crystal; case; method; remark; initial-state contribution to the O 1s binding energy shift from the average over O atoms in the defect-free film [eV]; O 1s BE shift (initial state only, same atom, defective minus pristine) [eV]
amorphous form of In2O3; "O atom (bonded to 4 In; 3.63 Å from the defect) at an O vacancy (charge 0; the missing O was bonded to 4 In; nearest metals In at 1.9 Å, In at 2.0 Å, In at 2.4 Å, In at 2.5 Å and In at 3.6 Å)"; r2SCAN; "not checked against measurements; a learned potential made the glass; it may ionize in a larger cell; with the core hole its sign may differ"; 0.11; 0.08